First-principles data

- CdHg2Th (space group Fm-3m, No. 225): r²SCAN density of electronic states at ε_F 0.38 per eV per atom
- SnNa8Si6O18 (space group R-3m, No. 166): r²SCAN bulk modulus B_0 114 GPa
- Th2RuB10 (space group Pbam): r²SCAN modulus of the ruthenium nuclear quadrupole coupling e²Qq/h 21.0 MHz, highest ν_NQR(Ru) 6.24 MHz
- BiTlO2 (space group C2/c, No. 15): r2SCAN+rVV10 elastic constant C44 15.6 GPa, elastic constant C55 45.9 GPa, elastic constant C66 16.1 GPa, elastic constant C15 -7.1 GPa, elastic constant C25 -0.1 GPa, elastic constant C35 -14.6 GPa
- Y4Sb3Te (space group Pmmm, No. 47): r2SCAN+rVV10 absorptive part of the interband relative permittivity at 0.5 eV 2.3, absorptive part of the interband relative permittivity at 0.75 eV 0.87, absorptive part of the interband relative permittivity at 1 eV 1.7, absorptive part of the interband relative permittivity at 1.25 eV 4.3, absorptive part of the interband relative permittivity at 1.5 eV 6.4, absorptive part of the interband relative permittivity at 2 eV 7.9
- SnPdDy (space group Pnma, No. 62): r²SCAN plasma energy 3.79 eV, Fermi velocity v_F (rms) 5.30 ×10⁵ m/s, product of resistivity and mean free path 19.0 ×10⁻¹⁶ Ω m², minimum plasma frequency 3.48 eV, highest plasma frequency ω_p in any direction 4.29 eV, best-axis ρλ 14.6 ×10⁻¹⁶ Ω m²
- Ca2PdRuO6 (space group C2/m): r²SCAN plasma energy 2.08 eV, Fermi velocity v_F (rms) 4.29 ×10⁵ m/s, product of resistivity and mean free path 54.0 ×10⁻¹⁶ Ω m², minimum plasma frequency 1.80 eV, highest plasma frequency ω_p in any direction 2.27 eV, best-axis ρλ 46.9 ×10⁻¹⁶ Ω m²
- USrK2Cl8 (space group P2/m, No. 10): r2SCAN+U electron effective mass along b 29 m_e
- RhCr3S6 (space group R-3, No. 148): r²SCAN bulk-to-shear modulus ratio 1.46, speed of longitudinal sound waves 5.99 km s⁻¹, transverse speed of sound 3.59 km s⁻¹, average speed of sound 3.97 km s⁻¹, T_D 459 K, minimum lattice thermal conductivity 1.1 W m-1 K-1
- CsCl-type ZnEr: r²SCAN mean net atomic charge of Er from Bader analysis 1.37 e, mean net atomic charge of Zn from Bader analysis -1.37 e
- NiMn5S8 (space group F-43m): r²SCAN wavelength at the reflectance minimum 740 nm, R at the reflectance dip 27 %
- NiAgBi2 (space group P-3m1): r²SCAN DOS at E_F with SOC 0.37 per eV per atom
- VPbCsI6 (space group P1, No. 1): r2SCAN+U+rVV10 average spin moment per V atom including induced moments 2 μ_B
- GaIn2Ag4Ca (space group R-3m, No. 166): r²SCAN mean Bader atomic volume of calcium 14.6 Å³, mean Bader atomic volume of silver 22.4 Å³, mean Bader atomic volume of indium 23.5 Å³, mean Bader atomic volume of gallium 16.4 Å³
- Mn2Co3Zn3 (space group Pmmm): r²SCAN bulk modulus B_0 142 GPa
- Sb2XeF14 (space group P-1, No. 2): r2SCAN+rVV10 electron effective mass m_e* at 18° to [11−1] 8.9 m_e, electron effective mass at 18° from the normal to the bc plane 11 m_e, electron effective mass in a direction tilted 18 degrees from the c axis 26 m_e